zinc-blende GaAs (F-43m), Au on Ga's site, charge 0, spin 1, about C3v symmetry, nucleus: As with 4 Ga at 2.45 to 2.47 Å, 6.19 Å from the atom with the most spin, mean of 6 alike by DFT-HSE06 (remark: the ground state is unsure; sensitive to the k-mesh; the isotropic part lacks core polarization; in a test radical the isotropic part was over 25% off the all-electron value) => principal HFCC A(⁷⁵As), smallest in magnitude 2.84 MHz, ⁷⁵As hyperfine principal component A_2 (ordered by magnitude) 3.29 MHz, ⁷⁵As hyperfine principal component A_zz (largest in magnitude) 28.3 MHz